First-principles data

When AgInTe2 in I-42d (+2.25% uniaxial strain along [110]) is calculated with AM05, the elastic strain energy is 2.124 meV per atom and the tension-positive uniaxial stress is 0.876 GPa.
We ran r2SCAN meta-GGA on CaSrNI in P-3m1, #164 (-1.5% biaxial strain in the (0001) plane, other dimensions held) and found that its elastic strain energy is 4.862 meV per atom and its mean in-plane normal stress in the tension-positive convention is -2.160 GPa.